triclinic C14H16N4O3 [#2]; r2SCAN+rVV10; mean Bader basin volume V_Bader of C 7.8 Å³; mean Bader basin volume V_Bader of H 6.0 Å³; mean Bader basin volume V_Bader of O 16.8 Å³; mean Bader basin volume V_Bader of N 13.1 Å³
tetragonal Zn4AsNBr2 [#82]; r2SCAN meta-GGA; mean Bader basin volume V_Bader of Zn 15.1 Å³; mean Bader basin volume V_Bader of As 28.1 Å³; mean Bader basin volume V_Bader of N 15.5 Å³; mean Bader basin volume V_Bader of Br 32.8 Å³
tetragonal CaTi2Bi2O [#123]; r2SCAN meta-GGA; mean Bader basin volume V_Bader of Ca 16.2 Å³; mean Bader basin volume V_Bader of Ti 11.3 Å³; mean Bader basin volume V_Bader of Bi 41.1 Å³; mean Bader basin volume V_Bader of O 12.8 Å³
orthorhombic Ba2Rh5Ga4 [#69]; r2SCAN meta-GGA; mean Bader basin volume V_Bader of Ba 24.9 Å³; mean Bader basin volume V_Bader of Rh 21.3 Å³; mean Bader basin volume V_Bader of Ga 15.4 Å³
rhombohedral Hf3Zr3TiN8 [#166]; r2SCAN meta-GGA; mean Bader basin volume V_Bader of Hf 10.8 Å³; mean Bader basin volume V_Bader of Zr 11.3 Å³; mean Bader basin volume V_Bader of Ti 7.4 Å³; mean Bader basin volume V_Bader of N 13.4 Å³
monoclinic NaCdIn2(PO4)3 [#15]; r2SCAN meta-GGA; mean Bader basin volume V_Bader of Na 8.7 Å³; mean Bader basin volume V_Bader of Cd 14.6 Å³; mean Bader basin volume V_Bader of In 11.7 Å³; mean Bader basin volume V_Bader of P 2.8 Å³; mean Bader basin volume V_Bader of O 15.0 Å³
orthorhombic CrGe2 [#62]; r2SCAN meta-GGA; mean Bader basin volume V_Bader of Cr 11.6 Å³; mean Bader basin volume V_Bader of Ge 17.5 Å³
orthorhombic Ba2RuN3 [#64]; r2SCAN meta-GGA; mean Bader basin volume V_Bader of Ba 25.3 Å³; mean Bader basin volume V_Bader of Ru 13.9 Å³; mean Bader basin volume V_Bader of N 16.4 Å³